Computed values

At the BSE on r²SCAN level, CaBi4S7 [C2/m] (element: S) shows an E_CBM − E_peak for the first S K-edge XANES peak (BSE) of -0.7 eV and a linear dichroism at the S 1s absorption edge of 0.44 Mb.
According to BSE on r²SCAN, Ag2CdSiSeS3 [Pmn21] (element: S) has an E_CBM − E_peak for the first S K-edge XANES peak (BSE) of -0.8 eV and a linear dichroism at the S 1s absorption edge of 0.27 Mb.
According to BSE on r²SCAN, monoclinic MgHo4S7 [Cm] (element: S, site: S7) has an E_CBM − E_peak for the first S K-edge XANES peak (BSE) of -4.6 eV and a linear dichroism at the S 1s absorption edge of 0.15 Mb.